Simulation summary

tetragonal Ti<sub>3</sub>RuCoCu (I4/mmm, no. 139) | r²SCAN | average volume per atom: 14.1 Å³ per atom
trigonal Sc<sub>6</sub>O (P-31m, no. 162) | WC (remark: doubtful: it includes the strain energy of another functional's geometry) | heat of formation: -0.87 eV/atom
orthorhombic Ag<sub>2</sub>Tl (Cmcm, no. 63) | PBEsol | θ<sub>D</sub>^el: 159.9 K
hexagonal BaPtS<sub>3</sub> (P6<sub>3</sub>/mmc, no. 194) | MN15-L | harmonic average of the effective mass of holes over crystal directions: 1.170 m0
triclinic Cs<sub>2</sub>AlGaC<sub>4</sub>O<sub>12</sub> (P-1, no. 2), +2% uniaxial strain along [100] | PET-OMat-S (machine-learned potential) | average volume per atom: 14.0 Å³ per atom
rock salt GaTe, +0.75% uniaxial strain along [001] | r²SCAN | DOS within ~0.2 eV of E<sub>F</sub>: 0.396 states/eV per atom | average band velocity magnitude at E<sub>F</sub>: 11.34 10⁵ m/s | strain energy per atom: 0.116 meV per atom | uniaxial stress (tension positive): 0.396 GPa
cubic CaHfPb<sub>2</sub>O<sub>6</sub> (F-43m, no. 216) | LDA | average volume per atom: 14.0 Å³ per atom
SrPbH2O2ClBr (P3m1), +0.8% uniaxial strain along [11-20] | GLLB-SC | harmonic average of the effective mass of holes over crystal directions: 2.272 m0
monoclinic BaSr<sub>2</sub>Mg<sub>3</sub>O<sub>6</sub> (C2, no. 5) | vdW-DF2 | harmonic average of the effective mass of holes over crystal directions: 2.901 m0
triclinic Mo<sub>2</sub>VTe<sub>4</sub> (P-1, no. 2) | PET-OMat-S (machine-learned potential) | bulk elastic modulus: 45 GPa
Sn3Ge2Si7 (P3m1), -1% biaxial strain in the (11-20) plane | r²SCAN+SOC | calculated VBM–CBM gap: 0.21 eV
trigonal Sr<sub>3</sub>ZnTaNbO<sub>9</sub> (P3m1, no. 156) | r²SCAN | heat of formation: -3.09 eV/atom
C6H8As2 (P21/c) | r²SCAN+D3(BJ) | calculated minimum direct band gap: 1.215 eV
cubic Fe<sub>4</sub>Mn<sub>8</sub>In<sub>3</sub>Ga (Pm-3m, no. 221) | MACE-MPA-0 (machine-learned potential) | heat of formation: 0.15 eV/atom
PtCu2Al3 (P-3m1) | r²SCAN | elastic stiffness constant C<sub>33</sub>: 305.7 GPa | elastic stiffness constant C<sub>44</sub>: 48.83 GPa | polycrystalline Poisson's ratio ν (Hill average): 0.362 | speed of sound (longitudinal, polycrystalline): 5.181 km s⁻¹ | polycrystalline shear wave velocity: 2.408 km s⁻¹ | θ<sub>D</sub>^el: 339.8 K
cubic CsGaCl<sub>3</sub> (Fm-3m, no. 225) | SevenNet-0 (machine-learned potential) | bulk elastic modulus: 21 GPa